Calculations on gaseous WO (name: tungsten monoxide) with ωB97M-V//ωB97X-D3(BJ) (remark: a ground state's spin is unsure) yield a contribution of tungsten 6s atomic orbitals to the molecular orbital that loses an electron on vertical ionization of 86 %, a contribution of tungsten 5d atomic orbitals to the molecular orbital that loses an electron on vertical ionization of 8 %, a share of the vertical-ionization hole orbital not accounted for by the isolated atoms' occupied shells of 5 % and an rms radius of the hole orbital for vertical ionization of 1.8 Å.
Calculations on gaseous W(NtBu)2 (name: bis(tert-butylimido)tungsten) with ωB97M-V//ωB97X-D3(BJ) (remark: spin-contaminated) yield a contribution of tungsten 6s atomic orbitals to the molecular orbital that loses an electron on vertical ionization of 48 %, a contribution of tungsten 5d atomic orbitals to the molecular orbital that loses an electron on vertical ionization of 45 % and an rms radius of the hole orbital for vertical ionization of 1.6 Å.